First-principles data

rhombohedral perovskite BiAlO₃ by PET-OMat-S (machine-learned potential) → lowest optical phonon at the zone centre (negative if imaginary) 79.62 cm⁻¹
ordered CdS₀.₇₅Se₀.₂₅ (space group Pmm2, #25), ε_biax = -0.8% in the (001) plane by MACE-MPA-0 (machine-learned potential) → lowest optical phonon at the zone centre (negative if imaginary) 36.13 cm⁻¹
germanium-IV by PET-OMAD-S (machine-learned potential) → lowest optical phonon at the zone centre (negative if imaginary) 61.99 cm⁻¹
ordered Cd₀.₅Zn₀.₅Se (space group P3m1, #156), ε_biax = +1% in the (0001) plane by Stillinger-Weber (force field) → lowest optical phonon at the zone centre (negative if imaginary) 72.72 cm⁻¹
Zn₂GeP₂Cl₂ (space group C2, #5) by PET-OMat-S+D3(BJ) (machine-learned potential) → lowest optical phonon at the zone centre (negative if imaginary) 65.76 cm⁻¹
ordered GaTe₀.₅Se₀.₅ (space group P6̄m2, #187) by PBE+D3(BJ) → lowest optical phonon at the zone centre (negative if imaginary) 18.96 cm⁻¹
layered hexagonal aluminum nitride (space group P6₃/mmc, #194), ε_biax = +0.75% in the (101̄0) plane by PBE → lowest optical phonon at the zone centre (negative if imaginary) 147.8 cm⁻¹, mean electronic relative permittivity 4.698, long-wavelength refractive index (mean over directions) 2.167 [measured: unstrained AlN (P63mc): electronic permittivity = 4.6; unstrained AlN (phase not stated): refractive index = 2.2 (visible light)]
bismuth telluride (Bi₂Te₃), sheet, +2% equibiaxial in-plane strain by PBE → lowest optical phonon at the zone centre (negative if imaginary) 37.09 cm⁻¹
PbHgS₂ (space group R3m, #160) by r²SCAN+rVV10 → lowest optical phonon at the zone centre (negative if imaginary) 18.40 cm⁻¹
ordered ZnSe₀.₅S₀.₅ (space group P4̄m2, #115), ε_biax = +2% in the (001) plane, all other strains zero by PBEsol → lowest optical phonon at the zone centre (negative if imaginary) 82.05 cm⁻¹
platinum disulfide (PtS₂) (space group P3̄m1, #164), +3% uniaxial deformation along [11̄00] by LDA → lowest optical phonon at the zone centre (negative if imaginary) 279.5 cm⁻¹
CuAu-ordered AlGaAs2 (space group P-4m2) by LDA → lowest optical phonon at the zone centre (negative if imaginary) 84.17 cm⁻¹
hexagonal tungsten carbide (space group P6̄m2, #187) by LDA → lowest optical phonon at the zone centre (negative if imaginary) 603.7 cm⁻¹
Al2PSb (space group R3m), +2% biaxial strain in the (0001) plane, other dimensions held by PBE → lowest optical phonon at the zone centre (negative if imaginary) 77.10 cm⁻¹
cubic Li3Bi (space group Fm-3m) by PET-OMAD-S (machine-learned potential) → lowest optical phonon at the zone centre (negative if imaginary) 164.7 cm⁻¹
magnesium sulfide (MgS) (space group P6₃mc, #186) by WC → lowest optical phonon at the zone centre (negative if imaginary) 67.81 cm⁻¹
AgIn (space group P-6m2) by PBE → lowest optical phonon at the zone centre (negative if imaginary) 64.19 cm⁻¹
Sc₂InN₃ (space group P3̄m1, #164), ε_biax = +2.4% in the (0001) plane, all other strains zero by PBE → lowest optical phonon at the zone centre (negative if imaginary) 100.8 cm⁻¹
In₂NAs (space group Pmn2₁, #31), ε_biax = +1.2% in the (001) plane by PBE → lowest optical phonon at the zone centre (negative if imaginary) 39.29 cm⁻¹
AlCu (space group R-3m), +1.2% uniaxial strain along [0001] by EAM (force field) → lowest optical phonon at the zone centre (negative if imaginary) 156.5 cm⁻¹
YCd3 (space group Fm-3m), at 3 GPa by PET-OMat-S (machine-learned potential) → lowest optical phonon at the zone centre (negative if imaginary) 104.4 cm⁻¹
ScSr₂NbO₆ (space group P4/mmm, #123) by r2SCAN → lowest optical phonon at the zone centre (negative if imaginary) -161.9 cm⁻¹
hexagonal delafossite copper scandium oxide by PET-OMat-S (machine-learned potential) → lowest optical phonon at the zone centre (negative if imaginary) 51.58 cm⁻¹
ordered Si₀.₁₂₅Ge₀.₈₇₅ (space group P4̄3m, #215), ε_biax = -1% in the (110) plane by MACE-MPA-0 (machine-learned potential) → lowest optical phonon at the zone centre (negative if imaginary) 80.04 cm⁻¹
ordered Sn₀.₂₅Si₀.₇₅O₂ (space group P2/m, #10), under uniaxial strain of +1.5% in the [001] direction, other dimensions fixed by PBEsol → lowest optical phonon at the zone centre (negative if imaginary) 171.8 cm⁻¹, mean electronic relative permittivity 3.820, long-wavelength refractive index (mean over directions) 1.954
ordered Si₀.₅Ge₀.₅ (space group P3m1, #156), -0.5% uniaxial deformation along [11̄00] by PBE → lowest optical phonon at the zone centre (negative if imaginary) 61.42 cm⁻¹
ordered AlP₀.₅As₀.₂₅Sb₀.₂₅ (space group Pmm2, #25) by PBEsol → lowest optical phonon at the zone centre (negative if imaginary) 68.09 cm⁻¹
4H-SiC (space group P63mc), +3% biaxial strain in the (0001) plane by PBEsol → lowest optical phonon at the zone centre (negative if imaginary) 188.4 cm⁻¹, mean electronic relative permittivity 7.369 [measured: unstrained SiC (4H, P63mc): electronic permittivity = 6.78 (along c)]
GaAl3O6 (space group R-3), -1% biaxial strain in the (0001) plane by PBEsol → lowest optical phonon at the zone centre (negative if imaginary) 213.9 cm⁻¹, mean electronic relative permittivity 3.351, long-wavelength refractive index (mean over directions) 1.831, birefringence (extraordinary less ordinary index) 0.029
AgAlPt3O8 (space group R3m) by MACE-MPA-0+D3(BJ) (machine-learned potential) → lowest optical phonon at the zone centre (negative if imaginary) 94.79 cm⁻¹
W2Se3O, sheet by PET-OMAD-S (machine-learned potential) → lowest optical phonon at the zone centre (negative if imaginary) 108.9 cm⁻¹
ordered In₀.₅Ga₀.₅As (space group P3m1, #156), keeping the InGaP₂ lattice by PET-MAD-S 1.6 (machine-learned potential) → lowest optical phonon at the zone centre (negative if imaginary) 40.57 cm⁻¹